First-principles data

According to r2SCAN+D4, HfTe2 (P6_3mc) has a bulk modulus K of 23 GPa.
According to r²SCAN, Ce2HfN3 (P-3m1) has a crystal density of 9.66 g cm⁻³, a formation energy with respect to competing phases of 30 meV per atom, an atomization energy per atom of 6.56 eV/atom and a total density of states (TDOS) at EF of 0.46 per eV per atom.
According to HSE06, Lu3BiS6 (P2_1/m) has a calculated smallest direct gap of 2.27 eV.
At the an optimally tuned hybrid (PBE-based) level, KPbBiTeO6 (P2_1) shows a tuned percentage of short-range HF exchange of 24.7 % and a second central moment of the Wannier function used in the tuning procedure of 0.97 Å².
According to r²SCAN, Ti2TaC3 (C2/m) has a magnetic moment of 0.00 μB per atom.
At the r2SCAN+rVV10 level, Cs2InBTe5 (Pc) shows a proportion of the equilibrium particle surface occupied by the dominant facet type of 36 %.
At the r²SCAN level, Zr5AgIn2 (Cmmm) shows a calculated band gap of 0.00 eV.
According to GGA-PBEsol, Ba5Pa4O15 (P-3c1) (compare: mixture) has a PBEsol band gap of 2.71 eV.